Simulation summary

According to PBEsol, VZr2CN2 (space group I4mm) has a ΔHf of -1.28 eV per atom.